First-principles data

- BaCa4Te5 (C2/m), (100) surface, 13.1 Å film: PBEsol specific surface energy 0.70 J/m^2
- YZnSn2 (P4/nmm), (100) surface, 6.5 Å film: r2SCAN+SOC (remark: doubtful: it includes the strain energy of another functional's geometry) specific surface energy 0.97 J/m^2
- Ti2MoAl (P4/mmm), (110) surface, 13.7 Å film: rev-vdW-DF2 (remark: doubtful: it includes the strain energy of another functional's geometry) specific surface energy 2.33 J/m^2
- Sc-Ti-In compound Sc4TiIn5 (P4/mmm), (110) surface, 6.6 Å slab: HISS (remark: doubtful: it includes the strain energy of another functional's geometry) specific surface energy 1.16 J/m^2
- BaAsF(010) slab (C2/m), 4.5 Å slab: vdW-DF3-opt1 (remark: doubtful: it includes the strain energy of another functional's geometry) specific surface energy 0.46 J/m^2
- ZrTiN (zirconium titanium nitride) (Pmn21), (100) surface, 7.9 Å slab: MACE-MPA-0 (machine-learned potential) specific surface energy 2.11 J/m^2
- ZnAs2 (zinc arsenide) (P43212), (001) surface, 19.3 Å slab: r²SCAN specific surface energy 0.43 J/m^2
- Sc5Co4Pd (P4/mmm), (110) surface, 4.3 Å film: r2SCAN+rVV10 specific surface energy 1.82 J/m^2
- LuScO3 (lutetium scandium oxide) (Pnma), (100) surface, 11.3 Å slab: PBEsol specific surface energy 1.38 J/m^2
- Ga2Al3Sb5 (gallium aluminum antimonide) (I-4m2), (100) surface, 4.3 Å slab: HSE06 specific surface energy 0.48 J/m^2
- Au3Ag4 (Immm), (010) surface, 6.1 Å film: EAM (force field) specific surface energy 1.01 J/m^2
- Ca-Zn-Ga compound Ca3Zn2Ga (P4/mmm), (110) surface, 5.1 Å slab: r²SCAN specific surface energy 0.69 J/m^2
- InAlBP3(11-20) slab (P3m1), 5.6 Å slab: r²SCAN specific surface energy 0.46 J/m^2
- ZrHgS2 (C2/c), (100) surface, 6.2 Å film: HISS (remark: doubtful: it includes the strain energy of another functional's geometry) specific surface energy 0.43 J/m^2
- Zr2PdGa (P4/mmm), (110) surface, 8.5 Å film: HSE06 (remark: doubtful: it includes the strain energy of another functional's geometry) specific surface energy 1.60 J/m^2
- Pd5Cu2Sb (palladium copper antimonide) (I4/mmm), (100) surface, 4.0 Å slab: SevenNet-0 (machine-learned potential) specific surface energy 1.18 J/m^2
- Zr6CuAs2 (zirconium copper arsenide) (P-62m), (10-10) surface, 19.2 Å slab: PBEsol specific surface energy 1.82 J/m^2
- YPdNiIn (F-43m), (110) surface, 9.3 Å film: N12 (remark: doubtful: it includes the strain energy of another functional's geometry) specific surface energy 1.19 J/m^2
- Co-Ag-Cu compound Co3AgCu3 (R3m), (11-20) surface, 5.1 Å slab: r²SCAN specific surface energy 1.75 J/m^2
- Hf2AsP(11-20) slab (R3m), 7.3 Å slab: PBEsol specific surface energy 1.94 J/m^2
- NaRhF6 (Fm-3m), (001) surface, 4.2 Å film: r²SCAN specific surface energy 0.07 J/m^2
- Hf-Nb-Ru compound Hf5NbRu4 (P4/mmm), (101) surface, 12.6 Å slab: r²SCAN specific surface energy 2.81 J/m^2
- Ni5Zn2As (I4/mmm), (100) surface, 7.2 Å film: r²SCAN specific surface energy 1.75 J/m^2
- TaWO4 (tantalum tungsten oxide) (Pmn21), (100) surface, 6.9 Å slab: r²SCAN specific surface energy 1.44 J/m^2
- TiCoAs (titanium cobalt arsenide) (Pnma), (010) surface, 7.3 Å slab: HSE06 (remark: doubtful: it includes the strain energy of another functional's geometry) specific surface energy 2.35 J/m^2
- Nb2WTiO8 (niobium tungsten titanium oxide) (Cmmm), (010) surface, 10.3 Å slab: r2SCAN+rVV10 specific surface energy 1.37 J/m^2
- Ti-Co-Pt-Ga compound TiCoPtGa (I-4m2), (100) surface, 3.9 Å slab: r²SCAN specific surface energy 2.11 J/m^2
- Rh-Pt compound RhPt3 (I4/mmm), (100) surface, 9.7 Å slab: OFR2 (remark: doubtful: it includes the strain energy of another functional's geometry) specific surface energy 2.26 J/m^2
- LaTaSi3 (lanthanum tantalum silicide) (P63/mmc), (11-20) surface, 6.2 Å slab: HSE06 (remark: doubtful: it includes the strain energy of another functional's geometry) specific surface energy 1.73 J/m^2
- La3Pt3P2 (Cmcm), (010) surface, 11.0 Å film: r²SCAN specific surface energy 0.99 J/m^2
- VW (Fd-3m), (111) surface, 14.1 Å film: PBEsol specific surface energy 3.40 J/m^2
- Li2GeF6 (P42/mnm), (101) surface, 8.1 Å film: N12 (remark: doubtful: it includes the strain energy of another functional's geometry) specific surface energy 0.22 J/m^2